DFT results

r2SCAN predicts that migration of the helium interstitial in cubic ruthenium monoaluminide (space group #221) (at the highest-energy saddle point for 3D diffusion, He coordinated by 1 Ru and 2 Al) has a lower He vibrational frequency ħω normal to the jump path in a rigid host lattice of 62 meV and an upper local-mode energy ħω_⊥ of helium transverse to the path (frozen host) of 125 meV.
r2SCAN predicts that helium in an interstitial position in cubic metallic rhodium (space group #225) (most favorable position, He 6-fold coordinated by Rh) has a ħω_min of the three He normal modes (frozen host) of 52 meV, a He LVM energy (middle of 3 modes, fixed host) of 67 meV and a highest of the three localised-mode energies of helium (frozen host) of 67 meV.